orthorhombic titanium monosilicide (Pnma), (100) cleavage, FeB-type structure, axes b < c < a, cut between atomic planes 0.96 Å apart, with Ti outermost on both sides by r2SCAN (remark: r2SCAN probably overstates the clean faces' magnetism) -> rigid decohesion energy at an opening of 0.15 Å 0.127 J m⁻², rigid decohesion energy at an opening of 0.3 Å 0.436 J m⁻², rigid decohesion energy at an opening of 0.45 Å 0.848 J m⁻², rigid decohesion energy at an opening of 0.6 Å 1.305 J m⁻², rigid decohesion energy at an opening of 0.66 Å 1.492 J m⁻², rigid decohesion energy at an opening of 0.8 Å 1.927 J m⁻²